Calculated properties

With r2SCAN meta-GGA, we obtain for Na2Cd(SO4)2 (C2/c) an electron effective mass m* of 0.58 m_e.